{"formula": "surface step RhCl* + H* → Rh* + HCl* on RhAl(110) terminated by both Al and Rh", "xc": "RPBE//rev-vdW-DF2", "activation barrier from the separately adsorbed reactants [eV]": 1.12}
{"formula": "H_i in a-In-Ga-Zn-O (In:Ga:Zn = 3:1:2)", "case": "independent structural model 1 with 168 atoms", "xc": "DD-PBE0 + transition-state theory with r2SCAN prefactors", "remark": "a learned potential made the glass; the activation energy is too high, to judge by measurements", "log10 of the defect's diffusivity in cm²/s (charge +1, at 100 °C)": -15.0, "log10 of the defect's diffusivity in cm²/s (charge +1, at 200 °C)": -12.4, "log10 of the defect's diffusivity in cm²/s (charge +1, at 300 °C)": -10.7, "log10 of the defect's diffusivity in cm²/s (charge +1, at 400 °C)": -9.5}